DFT results

Ag3PS4 in P-43m by DFT (r2SCAN) → hole mass (harmonic mean over directions) 0.774 m_e